First-principles data

Crystal; Case; Method; Remark; Result
amorphous In-Ga-O with In:Ga = 1:1; "In atom (bonded to 5 O; 3.15 Å from the defect) at interstitial H (charge -1; as a hydroxyl; nearest metals Ga at 2.6 Å, In at 2.6 Å, In at 2.6 Å, Ga at 3.1 Å and In at 3.2 Å)"; LAK on r2SCAN geometries; "such values missed their lab check, which had only other elements; a learned potential made the glass; it may ionize in a larger cell; metals trap two of the electrons, and in HSE06 such forms are almost never as stable as charge +1; includes a lasting rearrangement of the glass"; QCC C_Q for In-115 221 MHz
amorphous In-Zn-O with In:Zn = 1:2; In atom (bonded to 6 O at 2.11 to 2.40 Å), non-defective cell, melt-quench realization 4; LAK on r2SCAN geometries; "such values missed their lab check, which had only other elements; a learned potential made the glass"; QCC C_Q for In-115 -188 MHz
amorphous In-Zn-O with In:Zn = 2:1; "In atom (bonded to 6 O; 3.78 Å from the defect) at interstitial H (charge -1; as a hydroxyl; nearest metals Zn at 2.4 Å, Zn at 2.5 Å, In at 2.7 Å, In at 2.8 Å and In at 3.0 Å)"; LAK on r2SCAN geometries; "such values missed their lab check, which had only other elements; a learned potential made the glass; metals trap two of the electrons, and in HSE06 such forms are almost never as stable as charge +1; includes a lasting rearrangement of the glass"; QCC C_Q for In-115 -254 MHz
amorphous In-Ga oxide (In:Ga = 3:1); "In atom (with a share of the trapped electrons; neighbours O at 2.13, 2.20, 2.22 and 2.37 Å; nearest metal In at 2.88 Å; 4.44 Å from the defect) at interstitial H (charge -1; as a hydroxyl; nearest metals In at 2.5 Å, Ga at 2.7 Å, In at 2.8 Å, In at 2.8 Å and In at 3.1 Å)"; HSE06 on r2SCAN geometries; "such values missed their lab check, which had only other elements; a learned potential made the glass; metals trap two of the electrons, and in HSE06 such forms are almost never as stable as charge +1; the sign means little, as η is near 1"; "QCC C_Q for In-115 225 MHz; asymmetry parameter η of the electric field gradient tensor 0.92"
amorphous In-Ga-Zn oxide (In:Ga:Zn = 4:1:1); In atom (bonded to 6 O at 2.06 to 2.39 Å), defect-free, quenched sample 7; LAK on r2SCAN geometries; "such values missed their lab check, which had only other elements; a learned potential made the glass; the sign means little, as η is near 1"; QCC C_Q for In-115 137 MHz
amorphous In-Ga-Zn oxide (In:Ga:Zn = 10:1:1); "In atom (bonded to 6 O; 3.78 Å from the defect) at an O vacancy (charge 0; the missing O was bonded to 3 In; nearest metals In at 2.1 Å, In at 2.2 Å, In at 2.8 Å, In at 3.6 Å and In at 3.6 Å)"; HSE06 on r2SCAN geometries; "such values missed their lab check, which had only other elements; a learned potential made the glass; it may ionize in a larger cell; includes a lasting rearrangement of the glass"; QCC C_Q for In-115 163 MHz
a-InGaZnO (In:Ga:Zn = 1:4:1); "In atom (bonded to 6 O; 3.90 Å from the defect) at interstitial H (charge -1; as H on metal; nearest metals Ga at 1.6 Å, Zn at 1.8 Å, Ga at 2.8 Å, Ga at 2.9 Å and Ga at 3.0 Å)"; HSE06 on r2SCAN geometries; "such values missed their lab check, which had only other elements; a learned potential made the glass; usually not the lowest form at this charge"; QCC C_Q for In-115 67 MHz
a-InGaZnO (In:Ga:Zn = 2:1:3); "In atom (bonded to 5 O; to 6 O without the defect; 2.56 Å from the defect) at an O vacancy (charge +2; the missing O was bonded to 2 In and 2 Zn; nearest metals In at 2.3 Å, In at 2.6 Å, Zn at 2.7 Å, Zn at 3.0 Å and Zn at 3.1 Å)"; LAK on r2SCAN geometries; "such values missed their lab check, which had only other elements; a learned potential made the glass"; QCC C_Q for In-115 -238 MHz